Computed values

tetragonal ZnGa2GeN4 (space group I-42m, tetragonal), temperature: 300, grain: 20 | Boltzmann equation in r2SCAN | average lattice thermal conductivity at 300 K from the Boltzmann transport equation with r2SCAN: 88.43 W m⁻¹ K⁻¹ | lattice thermal conductivity along the least conductive direction at 300 K (BTE, r2SCAN): 86.79 W m⁻¹ K⁻¹ | max/min LTC anisotropy at 300 K (DFT-r2SCAN + BTE): 1.06 | ⟨Γ/ω⟩ (phonon BTE, r2SCAN, 300 K): 0.39 % | fractional contribution of intermode tunnelling to κph at T = 300 K from the phonon Boltzmann equation in r2SCAN: 0.20 % | r2SCAN orientationally averaged lattice thermal conductivity κ_lat for 20 nm grains at 300 K: 11.1 W m⁻¹ K⁻¹
monoclinic Be3V2O8 (beryllium orthovanadate) (space group C2, monoclinic) | r²SCAN | E_f: -2.60 eV per atom